Simulation summary

Calculations on Zr2PO in R-3m (at 7.5 GPa) with PBEsol yield an a-axis lattice constant of 3.410 angstrom, a unit-cell edge length c of 16.91 angstrom, a theoretical density of 6.713 g/cm^3, a mean nearest-neighbor separation of 2.365 angstrom and a mean P-site bond distance (CN = 6) of 2.551 angstrom.
With PBE+D3(BJ), we obtain for Nb2W2SSe7 in Pm ((001) in-plane biaxial strain of +2%) an a-axis lattice constant of 5.893 angstrom, a unit cell dimension b of 3.406 angstrom, a unit-cell edge length c of 12.44 angstrom, a theoretical density of 7.570 g/cm^3, a mean nearest-neighbor separation of 2.523 angstrom and a min. Se–1NN distance of 2.539 angstrom.